Crystal; Case; Functional; Remark; Result
hydroxylated anatase TiO2(001), with 4.7 terminal OH per nm²; "C atom (in CH3O3S; bonded to 3 H and S) of the adsorbed product of the step OH* + MeSO3H → O3SMe* + H2O, coverage 0.78 per nm²"; HSE06 ΔSCF on r2SCAN+rVV10 geometries; "its lab check passed, but had no case like this; the real surface's full reconstruction is left out; the product may have lower forms"; C 1s binding energy (referenced to the vacuum level of the adsorbate-free surface, calibrated to one measured line) 291.28 eV
gaseous MoOBr4; name: tetrabromooxomolybdenum; binary-encounter-Bethe (BEB) theory on G0W0 levels//ωB97X-D3(BJ); not checked against measurements; "total electron impact ionisation cross-section at 70 eV 23.0 Å²; total electron impact ionisation cross-section at 100 eV 21.8 Å²; total electron impact ionisation cross-section at 200 eV 16.7 Å²; total electron impact ionisation cross-section at 500 eV 9.51 Å²; total electron impact ionisation cross-section at 1000 eV 5.70 Å²"